[PBEsol on HSE06 geometries] alpha-quartz SiO2 (P3221), hydrogen at an interstitial site adjacent to fluorine replacing oxygen (H(i)–F(O)), charge -1, spin 1/2, about C1 symmetry, nucleus: O with 2 Si at 1.59 to 1.71 Å, 3.02 Å from the atom with the most spin (remark: this charge is never the stable one): isotropic ¹⁷O hyperfine coupling a = -10.4 MHz, axial ¹⁷O hyperfine coupling b (A∥ = a + 2b) = -3.45 MHz, quadrupole coupling eQVzz/h of ¹⁷O = -5.31 MHz, net spin on the atom (in its Voronoi cell) = 0.031 electrons
[DD-PBE0 on HSE06 geometries] monoclinic HfO2 (P21/c), molybdenum at an interstitial site (Mo(i)), charge +3, spin 1/2, about C1 symmetry, nucleus: O with 1 Mo at 2.04 Å and 3 Hf at 2.17 to 2.18 Å, 2.04 Å from the atom with the most spin: isotropic ¹⁷O hyperfine coupling a = -1.36 MHz, axial ¹⁷O hyperfine coupling b (A∥ = a + 2b) = -8.00 MHz, quadrupole coupling eQVzz/h of ¹⁷O = 3.06 MHz, net spin on the atom (in its Voronoi cell) = 0.053 electrons